DFT results

[PBEsol] LuY7C3N (space group R3m, No. 160), at 1.5 GPa: density of states within about 0.4 eV of the Fermi level = 0.789 states/eV per atom
[SevenNet-0 (machine-learned potential)] Hf2CrNi (space group P4/mmm): elastic constant C44 = 18.38 GPa, Poisson's ratio (Hill average) = 0.414, longitudinal speed of sound in a polycrystal = 4.046 km/s, transverse speed of sound in a polycrystal = 1.547 km/s, elastic Debye temperature = 206.6 K
[PET-OMat-S (machine-learned potential)] W3Si2 (space group P4/mbm, No. 127), +2% biaxial strain in the (001) plane: energy relative to the unstrained cell = 7.800 meV/atom, mean in-plane stress, positive in tension = 4.544 GPa
[vdW-DF3-opt2] WSr3S6 (space group C2/m, No. 12) (remark: doubtful: it includes the strain energy of another functional's geometry): energy of formation = -1.5 eV/atom
[r2SCAN] CsO2Cl (space group Cmcm, No. 63), -1.5% biaxial strain in the (100) plane: hole mass (harmonic mean over directions) = 2.102 m_e
[rSCAN] Al3Ag (space group P6_3/mmc, No. 194): volume = 18 Å³/atom
[PET-OMat-S+D3(BJ) (machine-learned potential)] Sn3Si3N8 (space group C2): energy of formation = -0.5 eV/atom
[TM] LiLa2RuO6 (space group P21/c): net moment = 0.3 μB/atom
[PBEsol] HgCd5SSe5 (space group P3m1, No. 156): shear modulus (Hill average) = 14.90 GPa, Young's modulus (Hill average) = 40.87 GPa, elastic constant C11 = 74.01 GPa, elastic constant C12 = 45.53 GPa, elastic constant C13 = 38.56 GPa
[PET-OMat-S (machine-learned potential)] MoNb (space group Pm-3m, No. 221) (remark: without LO-TO splitting): top optical phonon = 249 cm-1
[r2SCAN] UNiCu4 (space group F-43m): volume = 14 Å³/atom
[HSE06] In2AuCuPd6 (space group P-1, No. 2), -0.8% biaxial strain in the (001) plane: volume = 16 Å³/atom